DFT results

[r²SCAN] Ga5C3N [P6_3mc] (remark: doubtful): electron band mass = 0.15 mₑ
[r²SCAN] Lu2S3 [Pnma], [001] axis strained uniaxially by -1%: electron band mass = 0.43 mₑ
[r²SCAN] CsLiGeF6 [P312]: electron band mass = 0.64 mₑ
[rev-vdW-DF2] 2H-SnS2 [P-3m1], sheared by +1.2% between the [1-100] and [11-20] axes (remark: doubtful): electron band mass = 0.39 mₑ
[LDA] C26H26S2 [P-1], pressure: 2 GPa: electron band mass = 2.48 mₑ
[MGGAC] C20H17N3O3 [P1], at 2 GPa (remark: doubtful): electron band mass = 4.32 mₑ
[r²SCAN] Mg6Te5Se [C2/m], [010] axis strained uniaxially by -3.6%: electron band mass = 0.24 mₑ
[HSE06+D3] α-CF4 [C2/c], pressure: 1 GPa: electron band mass = 0.66 mₑ
[r²SCAN] Cd5Hg3S8 [P3m1], -1.6% (11-20) biaxial strain: electron band mass = 0.09 mₑ
[HSE06+D3] ZrSnPtS6 [P3m1], +1% biaxial strain in the (0001) plane, other dimensions held: electron band mass = 0.62 mₑ
[HSE06] SrIn2SnO6 [R-3], +1% (0001) biaxial strain, out-of-plane dimension fixed: electron band mass = 0.34 mₑ
[HISS] LiSc2BiO6 [R3], -1.5% (0001) biaxial strain (remark: doubtful): electron band mass = 0.83 mₑ
[EV93] K2NaAg3C6 [C2/m]: electron band mass = 0.55 mₑ
[PBEsol+D3(BJ)] ZnInGaSe3Te [P1], [100] axis strained uniaxially by +2.4%: electron band mass = 0.13 mₑ
[SCAN] Ga2Si2Se7 [C2/m] (remark: doubtful: the gap is so narrow that the bands may be inverted): electron band mass = 0.51 mₑ
[rVV10] C2N2O [Pbca]: electron band mass = 0.85 mₑ
[r²SCAN] Ba2Cu2Cd2O5 [C2/m]: electron band mass = 0.55 mₑ
[GGA-PBEsol] Pb4Sn2SeTe5 [P3m1] (remark: doubtful: the gap is so narrow that the bands may be inverted): electron band mass = 0.11 mₑ
[SCAN] Cd2B2SiO7 [P-42_1m]: electron band mass = 0.40 mₑ
[r2SCAN+rVV10] C12H28NiP2Se4 [P2_1/c], pressure: 1.5 GPa: electron band mass = 2.35 mₑ
[GGA-PBEsol] AuAlS2 [R3m]: electron band mass = 0.14 mₑ
[HSE06+D3] SbCl5 [P6_3/mmc], pressure: 0.5 GPa: electron band mass = 0.46 mₑ
[PBEsol+U] BaHfSn2O6 [P4mm]: electron band mass = 0.48 mₑ
[HSEsol] Ga5PAs2Sb2 [I-4m2]: electron band mass = 0.06 mₑ